First-principles data

Q: What does r2SCAN+rVV10 give for the band of the O-H stretch of weakly hydrogen-bonded OH bonded to Si (the higher in wavenumber of 2 such; 2 modes per cell) at the reacting site after the step O-H* + HfCp2Me2 → O-Hf(C5H5)2Me* + CH4 on α-cristobalite SiO2(101) with 4.9 single silanols per nm² (1.6 nm² cell) (remark: not checked against measurements; the product may have lower forms)?
A: The integrated IR absorption intensity per cell, polarised along the surface normal is 56 km/mol.

Q: What does DFT (PBEsol) give for the band of the skeletal bend at C bonded to two C and Si (mixed with the skeletal bend at CH bonded to two C; one mode per cell) at the reacting site after the step Si-H* + SiPh(OMe)3 → Si-SiPh(OMe)2* + MeOH on hydrogen-terminated silicon (100)-(2×1) with one hydrogen atom at each end of every dimer (1.2 nm² cell) (remark: not checked against measurements; the product may have lower forms; rough, from few k-points)?
A: The in-plane infrared intensity I$_x$ + I$_y$ per cell is 6.4 km/mol.

Task: estimate the r2SCAN+rVV10 result for the band of the Hf-O stretch of O bonded to three Hf and Mo (mixed with the Mo-O stretch of O bonded to three Hf and Mo; one mode per cell) at the reacting site after the step MoCl5 → MoCl4* + Cl* on clean monoclinic HfO$_2$($\bar{1}$11) surface (1.3 nm² cell) (remark: not checked against measurements; the product may have lower forms; less sure, as it couples to atoms that were held).
Answer: integrated IR absorption intensity per cell, polarised along the surface normal 47 km/mol

Task: estimate the r2SCAN+rVV10 result for the band of the N-H stretch of hydrogen-bonded NH2 bonded to Hf and Si (one mode per cell) at the reacting site before the step N-HfCl3* + N2H4 → N-HfCl2(NHNH2)* + HCl (earlier: HfCl4 binds at N-H and loses Cl as HCl) on β-Si$_3$N$_4$(0001) functionalized with NH$_2$ at 6.0/nm² and NH at 6.0/nm² (1.5 nm² cell) (remark: not checked against measurements).
Answer: integrated IR absorption intensity per cell, polarised along the surface normal 30 km/mol

Task: estimate the rev-vdW-DF2 result for the band of the antisymmetric deformation of CH3 bonded to N (the lower in wavenumber of 2 such; 2 modes per cell) at the reacting site after the step SiMe3* → SiMe2* + Me* (earlier: SiMe3(NMe2) dissociates at its bond to NMe2) on clean Ru(0001) surface (1.0 nm² cell) (remark: not checked against measurements; the product may have lower forms).
Answer: integrated IR absorption intensity per cell, polarised along the surface normal 0.3 km/mol

Task: estimate the r2SCAN+rVV10 result for the band of the Si-O stretch of O bonded to Ga and Si (one mode per cell) at the reacting site before the step O-H* + O-Si(SiCl3)Cl2* → (O)2Si(SiCl3)Cl* + HCl (earlier: Si2Cl6 binds at O-H and loses Cl as HCl; SiCl3 = trichlorosilyl) on amorphous InGaZnO$_4$ surface model (OH coverage = 6.9 nm⁻²) (1.2 nm² cell) (remark: not checked against measurements; one small patch, and a learned potential made the glass).
Answer: integrated IR absorption intensity per cell, polarised along the surface normal 36 km/mol